DFT results

Within DFT-PBEsol, hcp nickel (space group No. 194) (antiferromagnetic order between adjacent (11-20) planes) (remark: doubtful: it includes the strain energy of another functional's geometry) is found to have an E − E(FM start) of 55.97 meV per Ni atom.